{"compound": "V5B10C2", "space_group": "Amm2", "method": "r2SCAN", "formation energy [eV per atom]": -0.53}
{"compound": "KTcCuH9", "space_group": "Amm2", "method": "r2SCAN", "strongest Raman line above 50 cm⁻¹ [cm⁻¹]": 1153, "scattering efficiency of the strongest Raman line above 50 cm⁻¹ [10⁻⁹ per cm and steradian]": 3014.4, "scattering efficiency of all the Raman lines above 50 cm⁻¹, longitudinal ones aside [10⁻⁹ per cm and steradian]": 5761.7, "share of the strongest Raman line in the area of all above 50 cm⁻¹, longitudinal ones aside [%]": 52, "highest vibration at Γ, without the longitudinal shift [cm⁻¹]": 1993}
{"compound": "ordered Cs0.75Rb0.25Br", "space_group": "Im-3m", "method": "r2SCAN+rVV10", "net magnetic moment [μB per atom]": 0.00}
{"compound": "cubic ZrOS", "method": "r2SCAN", "share of O p in the valence edge [%]": 14}
{"compound": "Ti3Nb2RhSn3", "space_group": "P63/mcm", "method": "r2SCAN", "density [g/cm³]": 7.94, "cohesive energy [eV/atom]": 5.06, "states at Fermi level [per eV per atom]": 0.91}
{"compound": "Zn3Al2Te6", "space_group": "R3", "method": "HSEsol", "volume [Å³ per atom]": 29.5}
{"compound": "Li4Ba3Ti2N6", "space_group": "Pnnm", "method": "r2SCANh", "calculated least direct gap [eV]": 2.57, "density [g/cm³]": 4.06, "energy above competing phases [meV/atom]": 124}
{"compound": "PbFCl-type BaBrF", "method": "PBE", "density [g/cm³]": 5.01, "energy above competing phases [meV/atom]": -42, "cohesive energy [eV/atom]": 4.59, "experiment": "density = 4.96 g/cm³ (291 K)"}
{"compound": "Ti2Ag", "space_group": "I4/mmm", "method": "r2SCAN", "net magnetic moment [μB per atom]": 0.00}
{"compound": "LiBeBN2", "space_group": "P42/m", "method": "PBE", "density [g/cm³]": 1.99, "energy above competing phases [meV/atom]": 195, "cohesive energy [eV/atom]": 5.26}
{"compound": "Li6GdAg3", "space_group": "C2/m", "method": "r2SCAN", "density [g/cm³]": 4.61, "energy above competing phases [meV/atom]": 30, "cohesive energy [eV/atom]": 2.32, "states at Fermi level [per eV per atom]": 0.40}
{"compound": "Li2CoAlO4", "space_group": "P-3m1", "method": "r2SCAN", "net magnetic moment [μB per atom]": 0.00}